LaYO3 in P3m1, 1 + 1 superlattice | MACE-MPA-0 (machine-learned potential) | mean atomic volume 15.3 Å3/atom